Calculated properties

## Cd30SnSe22S10 [Cm], interstitial Ag
r²SCAN+rVV10 results
volume that one added Ag atom takes up: 31.1 Å³
change of the cell's net moment with one Ag atom added: 0.87 μB

## Mg<sub>2</sub>GeTe<sub>4</sub> [Pnma], silver in an interstitial position
r²SCAN+rVV10 results
volume that one added Ag atom takes up: 13.3 Å³
change of the cell's net moment with one Ag atom added: 0.00 μB